At the optB86b-vdW on r2SCAN geometries level, a Zr_Rh center in cubic RhAl [Pm-3m] (remark: not checked against measurements; may not be converged with the cell's size) shows a solution energy (against bulk Zr and bulk Rh) of 3.11 eV.
According to harmonic transition-state theory on rev-vdW-DF2, Ni(iPr-amd)2* → Ni(CH3CH(CH2)NC(CH3)NCH(CH3)CH3)(iPr-amd)* + H* on Al/Ni-terminated NiAl(110) precovered with 4.9 C2H5 per nm² (1.64 nm² cell, iPr-amd: N,N'-diisopropylacetamidinate) (remark: this method missed its lab check on clean surfaces' barriers; the barrier may be too high, as the path starts above the reactants' lowest state; may be too fast, as any rise to the separated fragments isn't counted) has a log10 of the forward rate constant in s⁻¹ (200 °C) of -10.2, a log10 of the forward rate constant in s⁻¹ (300 °C) of -6.4, a log10 of the forward rate constant in s⁻¹ (400 °C) of -3.7 and a log10 of the reaction probability per collision from the gas (300 °C, if the layer doesn't block it) of -17.9.